crystal; space group; system; method; remark; result
diamond (carbon); -; point defect Co_i, defect charge -1, carrier-phonon scattering not included; r2SCAN + T-matrix and Boltzmann transport; this method missed its lab check on dopants that give free carriers; "number density of defects degrading the 300 K lattice thermal conductivity by 10% 9.4e+17 per cm³; number density of defects degrading the 300 K lattice thermal conductivity by 50% 1.2e+19 per cm³"
amorphous In-Ga-Zn oxide (In:Ga:Zn = 10:1:1); -; "In atom (bonded to 5 O; 3.81 Å from the defect) at an O vacancy holding one H (charge +1; as H on metal; the missing O was bonded to 3 In; nearest metals In at 2.1 Å, In at 2.2 Å, In at 2.3 Å, In at 3.5 Å and In at 3.8 Å)"; LAK on r2SCAN geometries; "such values missed their lab check, which had only other elements; a learned potential made the glass"; ¹¹⁵In quadrupolar coupling constant C_Q 207 MHz
K on free-standing graphene with a 21.8° tilt GB (5-7 defects); -; -; RPBE on r2SCAN+rVV10 geometries; not checked against measurements; energy barrier for passing through the monolayer from the landing site 13.01 eV
ilmenite modification of SrTiO3; -; R-3, stress-free; HSE06 on r2SCAN+rVV10 geometries; "not checked against measurements; the ilmenite-type cell's phonons weren't tested"; calculated VBM–CBM gap 5.46 eV
N on O's site in amorphous In-Ga-Zn oxide (In:Ga:Zn = 5:1:6); -; at an O site originally bonded to Zn at 1.99 Å, In at 2.05 Å, Zn at 2.12 Å, In at 2.31 Å; HISS; "a learned potential made the glass; not checked against measurements, and a related check on crystals missed; a single hole may be bound too weakly; one site in one model"; "(0/+1) CTL below the CBM 1.92 eV; (−1/0) CTL below the CBM 0.23 eV; (0/+1) CTL above the VBM 1.19 eV; (−1/0) CTL above the VBM 2.88 eV"
clean W(110); -; C atom (bonded to 2 O and C, and to W of the surface) of intact adsorbed EtCOOH, surface coverage 0.88 nm⁻²; r2SCAN on r2SCAN+rVV10 geometries; -; "Q_Bader of C (ground state) 0.56 e; atoms-in-molecules (AIM) charge on C with the core vacancy present and its charge counted -0.17 e; increase in the adsorbate's Bader electron population with the core hole (an overestimate of the charge transfer) 0.66"
monoclinic HfO2; P21/c; interstitial C, net spin 1 μB at charge +3 and 0 μB at charge +2, in a metastable form at charge +2; HISS + one-dimensional multiphonon theory with HSE06 coupling; "one charge is never the lowest (negative U); the host also self-traps holes; the repulsion is overstated; depends on where the coupling is taken; such values missed their lab check badly, and real capture can be far faster"; hole capture cross-section σp at 300 K via direct multiphonon emission, defect charge q = +2 before capture 3.5e-21 cm²
amorphous SiO2 surface at a coverage of 4.1 OH per nm²; -; "O atom (in a molecule with no bond to the surface; bonded to P; accepting 2 H bonds from O) of intact adsorbed BuPO3H2, surface coverage 0.69 nm⁻²"; PBEsol ΔSCF on r2SCAN+rVV10 geometries; "its lab check passed, but had no case like this; one small patch, and a learned potential made the glass; the surface is metastable, as it has a lower form"; "O 1s BE (vs. E_vac of the adsorbate-free surface, one-point calibration to experiment) 537.22 eV; EB(O 1s) − EB(substrate O 1s) -0.94 eV"
wurtzite Zn0.67Mg0.33O:Na (4.17% of cation sites) with compensating O vacancies (2.08% of O sites); -; unstressed, disorder represented by a single Zn30Mg16Na2O47 quasirandom cell; r2SCAN+rVV10; -; "mean Z*⊥(O), perpendicular to c -1.95 e; mean Z*33 of O (3 ∥ c) -2.01 e"
perovskite (SrTiO3)_4 containing 1 substitutional Cd at Sr positions; -; stress-free, space group Amm2, pseudocubic axes a ≤ b ≤ c; DFT-LDA; "not checked against measurements; functionals disagree on how polar it is; the cell is polar, so this may be a frozen ferroelectric's response; omits the quantum motion that keeps real SrTiO3 non-polar; includes local shifts around the defects"; ionic contribution to the polarization based on formal charges 4.5 μC/cm2
gas-phase reaction NbF5 + SiH4 → NbHF4 + SiH3F; -; -; ωB97M(2)//PBE0-D3(BJ); not checked against measurements; molar enthalpy of reaction, Δ_rH_m, at 298 K 46.2 kJ/mol
the reaction RuO2* → RuO* + O* on Ru/Si-terminated CsCl-type RuSi(110); -; -; optB88-vdW//rev-vdW-DF2; "the same calculation in rev-vdW-DF2 missed its lab check; the barrier may be too low, as DFT didn't follow the whole path; the barrier may be far too high, as the path may not begin at the reactant's lowest pose"; transition-state energy relative to the gas-phase reactant -3.55 eV
Co at the Σ7 (21-30)[0001] symmetric tilt grain boundary in hcp Ru; -; one solute atom per 0.61 nm²; r2SCAN meta-GGA; "only its sign was checked against measurements; the host has moments that may be an artifact"; "solute-induced change in the work of separation per solute atom in the Rice-Wang model, solute staying where cleavage leaves it (negative = embrittling) -0.17 eV; change in work of separation per unit area (solute left in its as-cleaved position) -0.04 J/m2"
amorphous H12Si108 (a-Si:H, 10 at.% H); -; one Ar atom, most stable site in a single supercell, center 2.83 Å from the nearest unperturbed host atom, shortest guest–host distance d(Ar–Si) = 2.98 Å; r2SCAN+rVV10; "not checked against measurements; a learned potential made the glass"; "solution energy (relative to the free gas, negative if bound) 0.57 eV; zero-point energy correction to the solution energy 0.02 eV"
amorphous oxide of Ga and Zn in the atomic ratio 1:1; -; Zn atom (bonded to 4 O at 1.97 to 2.03 Å), quenched structure 2, no defects; r2SCAN meta-GGA; "such values missed their lab check; a learned potential made the glass"; "⁶⁷Zn quadrupole coupling C_Q (eQV_zz/h) 10.7 MHz; electric-field-gradient (EFG) asymmetry η 0.21"
CH3N(CH3)CH2CN(CH2)CH3 on Al/Co-terminated CoAl(110); -; -; RPBE//rev-vdW-DF2; the same calculation in rev-vdW-DF2 missed its lab check; formation energy referenced to gas-phase CH4, NH3 and H2 8.23 eV
reaction Ti(CH3CH(CH3)OH)(CH3CH(CH3)O)2(NH2)* → Ti(CH3CH(CH3)O)2(NH2)* + CH3CH(CH3)OH* on N/Ti-terminated TiN(100); -; -; r2SCAN+rVV10//rev-vdW-DF2; the same calculation in rev-vdW-DF2 missed its lab check; Ea from the adsorbed reactant 0.63 eV
the gas-phase dissociative electron attachment e⁻ + CFBr2I → CBr2I⁻ + F; -; -; ωB97M-V//ωB97X-D3(BJ); not checked against measurements; thermochemical threshold Eth(0 K) 2.11 eV
gas-phase reaction Sn(nBu)Cl3 → SnHCl3 + C4H8; -; C4H8: 1-butene; transition-state theory on r2SCAN-D4//PBE0-D3(BJ); not checked against measurements; "log10(k∞/s⁻¹) at 200 °C -16.7; log10(k∞/s⁻¹) at 300 °C -11.4; log10(k∞/s⁻¹) at 400 °C -7.7"
H-capped Si(111) with H bonded 1:1 to the top-layer Si atoms; -; "F atom (in ClF, which has no bond to the surface; bonded to Cl) of reacted ClF3 (split into ClF (with no bond to the surface) and 2 × F (on Si)), surface coverage 0.87 nm⁻²"; r2SCAN ΔSCF on r2SCAN+rVV10 geometries; "not checked against measurements; other products may be lower; less sure, as electrons probably drifted into a level that the hole pulls down; a charge-transfer final state, so the main line may lie higher"; "F 1s CLS w.r.t. site-averaged Cl-bound F in ClF3(g) -3.63 eV; final-state (screening) part of the F 1s shift (relative to F bonded to Cl in gaseous ClF3, the mean over its unlike such atoms) -3.28 eV"
amorphous oxide of In and Zn in the atomic ratio 5:1; -; "H atom (neighbours Zn at 1.70 Å (which has 4 O), In at 2.41 Å (4 O); nearest O at 2.34 and 2.62 Å) at an O vacancy holding two H (charge +1; as two H on metals; the missing O was bonded to 3 In; nearest metals In at 2.1 Å, In at 2.1 Å, In at 2.2 Å, Zn at 3.3 Å and Zn at 3.4 Å)"; LAK on r2SCAN geometries; "a learned potential made the glass; the structure isn't a minimum in HSE06; this form is never the stable one in HSE06"; "¹H a_iso 661 MHz; smallest-magnitude principal value of the ¹H hyperfine tensor 659 MHz; intermediate-magnitude principal value of the ¹H hyperfine tensor 659 MHz; ¹H hyperfine coupling tensor principal component (largest in magnitude) 664 MHz"
dissociation of adsorbed SiOH into adsorbed OH and an adsorbed Si atom on Si-terminated Mo5Si3(110); -; -; RPBE//rev-vdW-DF2; -; Ea from the adsorbed reactant 1.15 eV
GaN; P63mc; wurtzite structure, in tension along [10-11], other stresses relaxed; r2SCAN meta-GGA; -; minimum eigenvalue of the acoustic tensor at 17.5% tensile strain 24.2 GPa
polar Pca2₁ ZrO2 containing Zn on 3.12% of cation sites together with compensating O-site vacancies on 1.56% of O sites; -; unstressed, disorder represented by a single Zr31ZnO63 quasirandom cell; r2SCAN+rVV10; not checked against measurements; "arithmetic mean of the Voigt and Reuss bulk moduli 202 GPa; shear modulus (Voigt–Reuss–Hill average) 101 GPa"